rev-vdW-DF2 gives a P_Se center (site 3 of 3) in ZrSn2Se6 (P-3m1) (1 of 24 replaced) (remark: doubtful: the moment doesn't fit the electron count, so bands are partly filled on this k-mesh) a total spin moment ms of the cell of 0.769 Bohr magnetons and a maximum local spin moment of 0.112 Bohr magnetons.

r²SCAN gives a neutral Mg-on-Ta antisite (site 2 of 2) in MgZrTa2O8 (P2) (24-atom cell) a total spin moment ms of the cell of 3 Bohr magnetons and a maximum local spin moment of 0.773 Bohr magnetons.

LDA+U gives an Au_Mg center in Rb2MgMnF6 (Fm-3m) (1 of 4 replaced) a total spin moment ms of the cell of 19 Bohr magnetons and a maximum local spin moment of 4.547 Bohr magnetons.

sX-LDA gives a Co_Ni center in Fe3NiN (Pm-3m) (1 of 8 replaced) (remark: doubtful: the cells may be in different spin or electronic states, so their differences needn't come from the stated change) a total spin moment ms of the cell of 90.73 Bohr magnetons and a maximum local spin moment of 3.590 Bohr magnetons.

HSE03 predicts that a neutral H_i center in RbMnVBr6 (P312) (calculated in a cell of 27 atoms) has a total spin moment ms of the cell of 22 Bohr magnetons and a maximum local spin moment of 4.641 Bohr magnetons.

GGA-PBEsol gives a neutral V_Cd center in KCdCO3F (P-6c2) (calculated in a cell of 42 atoms) (remark: doubtful) a total spin moment ms of the cell of 2 Bohr magnetons.

HLE16 predicts that a Ru_Se center (site 2 of 2) in 3R-gallium selenide (1 of 14 replaced) has a total spin moment ms of the cell of 2.002 Bohr magnetons and a maximum local spin moment of 1.937 Bohr magnetons.

r2SCAN+rVV10 gives a Sb_Se center in wurtzite magnesium selenide (1 of 24 replaced) a total spin moment ms of the cell of 1 Bohr magnetons and a maximum local spin moment of 0.347 Bohr magnetons.